Computed values

HISS gives a neutral vacant selenium site (Va_Se) (site 1 of 9) in triclinic Ta2Sn3SSe9 (P1) (simulation box of 30 atoms) a computed largest gap near EF of 0.329 eV and a computed highest occupied to lowest unoccupied eigenvalue gap of 0.329 eV.

r2SCAN gives a (010)-oriented slab of BaMgF4 (approximately 7 Å thick, with Cl on the outermost F sites) a CBM depth below vacuum of 2.9 eV.

HSE06 gives a (001) film of ZrIn2 (about 14 Å thick, with Al for the outermost In) an electronic DOS in a window of about ±0.2 eV centered on the Fermi energy of 0.296 states/eV per atom.

PBEsol predicts that tetragonal Pd4Au3Sn (100) (I4/mmm) (thickness t = 6.3 Å) has an electronic DOS in a window of about ±0.2 eV centered on the Fermi energy of 0.365 states/eV per atom.

LDA predicts that hexagonal CeAgPb (10-10) (P6_3mc) (thickness t = 4.2 Å) (remark: doubtful: it includes the strain energy of another functional's geometry) has a surface energy per unit area of 1.2 J m-2.

HSE06 gives a neutral vacant silver site (Va_Ag) in cubic Pd6Ag2B (Fm-3m) (simulation box of 36 atoms) (remark: doubtful) an electronic DOS in a window of about ±0.4 eV centered on the Fermi energy of 0.270 states/eV per atom.

HSE06 predicts that a (100)-oriented slab of In8Se (slab thickness of about 11 Å) has an electronic DOS in a window of about ±0.2 eV centered on the Fermi energy of 0.392 states/eV per atom.

r2SCAN gives the (001) surface of AuSnSb (P213) (13.3 Å film) a vacuum work function of 4.4 eV.

vdW-DF2 gives monoclinic Ru5Rh (010) (Cm) (thickness t = 8.1 Å) (remark: doubtful: it includes the strain energy of another functional's geometry) a surface energy per unit area of 2.6 J m-2.

r²SCAN+D3(BJ) predicts that monoclinic LiH3NI (P2_1) has an a of 4.515 Å, a length of lattice vector b of 5.907 Å and a unit-cell parameter c of 7.438 Å.

PBEsol gives S substituting for As (next to 4 Ga) in Ga5Al3N6As2 (P3m1) (1 in 6) a ΔE_sub of -2.4 eV.

PET-OMAD-S (machine-learned potential) gives tetragonal Ti4MoIr3 (I4/mmm) a ΔHf of -0.8 eV/atom.

HSE06 gives Sr2ZrTiO6 (C2/m) a computed largest gap near EF of 4.165 eV and a computed highest occupied to lowest unoccupied eigenvalue gap of 4.165 eV.

AM05 predicts that hexagonal BaPt2Au3 (P6/mmm) has an electronic DOS in a window of about ±0.4 eV centered on the Fermi energy of 0.441 states/eV per atom.

LDA predicts that a neutral chlorine-on-nitrogen antisite (Cl_N) in tetragonal RbNiC2N2Cl (I4/mmm) (simulation box of 28 atoms) (remark: doubtful: the run may have ended in a false, metastable or unconverged electronic or spin state) has a total spin magnetic moment of the cell of 0.000 μ_B and a largest local magnetic moment (spin contribution) of 0.000 μ_B.

PBEsol gives a neutral vacant nickel site (Va_Ni) in tetragonal Co4PtNi4 (I4/mmm) (27-site supercell, all Δμ = 0 relative to the elemental phases) an E_form of 1.8 eV.

r2SCAN gives monoclinic Al5P4Sb (010) (Cm) (thickness t = 4.0 Å) a surface energy per unit area of 0.7 J m-2.

HISS gives cubic K2NaRhF6 (110) (Fm-3m) (thickness t = 5.9 Å) an ionization energy of 7.5 eV.

HSE06 gives a neutral vacant calcium site (Va_Ca) (11-fold site) in tetragonal Ca4Ni3Bi8 (P-4m2) (simulation box of 30 atoms) an electronic DOS in a window of about ±0.4 eV centered on the Fermi energy of 0.461 states/eV per atom.

r2SCAN gives Hf4Bi7Sb (I-42m) a ΔHf of -0.1 eV/atom.

HSE06 gives V substituting for Al (11-fold site) in Cu2Al3 (P-3m1) (1 in 18) (remark: doubtful) a ΔE_sub of 0.0 eV.

LDA gives a 2D sheet of monoclinic W2S3Se (Pc) (1-layer-thick film) a computed direct band gap of 1.895 eV.

MS-B86bl gives mitrofanovite Pt3Te4 (R-3m) an electronic DOS in a window of about ±0.2 eV centered on the Fermi energy of 0.310 states/eV per atom.

WC predicts that a 2D sheet of TeAsCl has a computed largest gap near EF of 1.784 eV and a computed highest occupied to lowest unoccupied eigenvalue gap of 1.784 eV.

r²SCAN+rVV10 predicts that monoclinic VNiGe (100) (P2_1/m) (thickness t = 10.9 Å) has an electronic DOS in a window of about ±0.2 eV centered on the Fermi energy of 0.714 states/eV per atom.

BEEF-vdW predicts that V substituting for Ni in ilmenite NiTiO3 (R-3) (1 in 8) (remark: doubtful: it includes the strain energy of another functional's geometry) has a ΔE_sub of -2.6 eV.

LDA (VWN) gives tetragonal RuRh2Pd (P4/mmm) an electronic DOS in a window of about ±0.2 eV centered on the Fermi energy of 1.160 states/eV per atom and a mean Fermi speed of 4.334 10⁵ m/s.

HSE06 predicts that monoclinic La2AuP2O (C2/m) (remark: doubtful: it includes the strain energy of another functional's geometry) has a ΔHf of -1.9 eV/atom.

HSEsol gives the (100) surface of LaMnFeSi2 (I-4m2) (5.9 Å film) (remark: doubtful: it includes the strain energy of another functional's geometry) a surface energy per unit area of 1.8 J m-2.

r2SCAN gives trigonal CoAu2Cu3Sn6 (P3m1) an electronic DOS in a window of about ±0.4 eV centered on the Fermi energy of 0.412 states/eV per atom.

PBEsol gives rhombohedral Ti2V2W3 (10-11) (R-3m) (thickness t = 3.7 Å) a vacuum work function of 3.7 eV.

WC predicts that a neutral vacant oxygen site (Va_O) in anatase TiO2 (in the oxygen-rich limit, using a cell of 30 atoms) (remark: doubtful: it includes the strain energy of another functional's geometry) has an E_form of 5.4 eV.